Computed values

* stannite CuMn2InSe4, neutral interstitial Mn, 32-atom simulation cell: r2SCAN largest host-atom relaxation distance 1.794 angstrom
* SrAu2Ga2 (P4/nmm), neutral C interstitial defect, 30-atom simulation cell: r2SCAN largest host-atom relaxation distance 0.462 angstrom
* K2CaSn2S4 (C2/m), neutral S vacancy (5-fold site), 27-atom simulation cell: HSE06 largest host-atom relaxation distance 0.555 angstrom
* EuBrI (Pnma), neutral interstitial I, 24-atom simulation cell: PBEsol largest host-atom relaxation distance 1.541 angstrom